DFT results

| formula | symmetry | functional | remark | mixing energy relative to YO$_{2}$ and LuO$_{2}$ in the C2/m structure [meV atom⁻¹] |
|---|---|---|---|---|
| YLu3O8 | Cm | AM05 | doubtful: it includes the strain energy of another functional's geometry | 1.496 |